Task: estimate the rev-vdW-DF2 result for the band of the O-H stretch of hydrogen-bonded OH bonded to Si (the higher in wavenumber of 2 such; one mode per cell) at the reacting site after the step O-H* + Hf(MeCp)2Me(OMe) → O-Hf(MeCp)2(OMe)* + CH4 on α-cristobalite SiO2(101) with 4.9 single silanols per nm² (1.6 nm² cell) (remark: such values missed their lab check in r2SCAN+rVV10; the product may have lower forms).
Answer: ω<sub>harm</sub> 3378 cm^-1

Task: estimate the RPBE at r²SCAN's lattice result for interstitial N next to interstitial N in diamond cubic Si [Fd-3m] (charge 0, C2h symmetry, local vibrational mode: the highest of 8, shared by the defect's N and N).
Answer: harmonic vibrational frequency (64-site supercell, single k-point) 1048 cm^-1